DFT results

## Cd₃PrBi₂ (P3̄m1)
MACE-MPA-0 (machine-learned potential) results
compression modulus: 45 GPa

## GdNiO2 (P4/mmm)
HSE06 hybrid DFT results
compression modulus: 163 GPa

## Ba₅Sn (P4/mmm)
DFT (PBEsol) results
compression modulus: 11 GPa

## Pt₇In (Fm3̄m)
HISS results
compression modulus: 256 GPa

## FeCu₂Ga (P4/mmm)
DFT-LDA results
compression modulus: 191 GPa

## Ag₂ZnBr₂I₂ (P1)
HSE06 hybrid DFT results
compression modulus: 13 GPa

## Li₂Ge₂S₃ (C2/m)
PET-MAD-S 1.6 (machine-learned potential) results
compression modulus: 25 GPa

## TaWNiAl5 (Pmm2)
DFT (PBEsol) results
compression modulus: 157 GPa

## MnPdPtNi (Pmmm)
PET-OMat-S (machine-learned potential) results
compression modulus: 155 GPa

## AlNbO₄ (Cmcm), with the lattice vectors of AlVO₄
r2SCAN meta-GGA results
compression modulus: 129 GPa

## ordered CdSe₀.₅Te₀.₅ (R3m)
r2SCAN meta-GGA results
compression modulus: 45 GPa

## NbPt (Pnma)
DFT (PBEsol) results
compression modulus: 242 GPa

## LuCoAl₂ (Cmcm)
PET-OMat-S (machine-learned potential) results
compression modulus: 96 GPa

## MgSn₃O₄ (P4mm)
MACE-MPA-0+D3(BJ) (machine-learned potential) results
remark: doubtful: the cell is unstable against strain in DFT
compression modulus: 48 GPa

## Cs3Ag2I (P4/mmm)
r2SCAN meta-GGA results
compression modulus: 10 GPa

## Na3Ba3As2Bi (P-62m)
DFT (PBEsol) results
compression modulus: 31 GPa